First-principles data

DFT (r2SCAN) predicts that the (110) surface plane of wurtzite-derived Zn$_3$MoN$_4$ has a surface energy of 1.03 J/m². r²SCAN+rVV10 predicts that Ba$_2$Pd in Pnma, #62 has a V/N of 36.5 Å³ per atom.